Computed values

1. bare Mo(110) versus amorphous Ta2O5 with 4.7 OH per nm², initial uptake of MoCl5 after the inhibitor pyridine (100 Pa; a full layer wherever it stays), precursor at 10 Pa: transition-state theory on optB88-vdW//r2SCAN+rVV10 (no better than guessing on published processes) (remark: r2SCAN+rVV10 missed its lab check on sticking probabilities; first steps on ideal surfaces, not a film's selectivity; one patch of a glass that a learned potential made; the limits are for a further step that takes 1 s or no time; the slab has a lower form; this approach missed its lab check on selectivity; uptake on Mo(110) may be too high; uptake on Ta2O5 may be too high) lower limit of log10 of the uptake-rate ratio Mo(110)/Ta2O5 at 400 °C -6.7, lower limit of log10 of the uptake-rate ratio Mo(110)/Ta2O5 at 550 °C -8.7, log10(uptake rate on Mo(110) / uptake rate on Ta2O5) at 400 °C, upper limit 0.0, log10(uptake rate on Mo(110) / uptake rate on Ta2O5) at 550 °C, upper limit 0.0